Simulation summary

Crystal, Symmetry, Functional, Result
CdBeSSe, P-4m2, PBEsol, lowest zone-center optical phonon frequency (negative if imaginary) 47.81 1/cm; average electronic part of the relative permittivity 6.514; isotropically averaged refractive index n(λ → ∞) 2.552; ne − no 0.067
BaSrHgSb2, "Cmc21, #36", PBEsol, lowest zone-center optical phonon frequency (negative if imaginary) 36.09 1/cm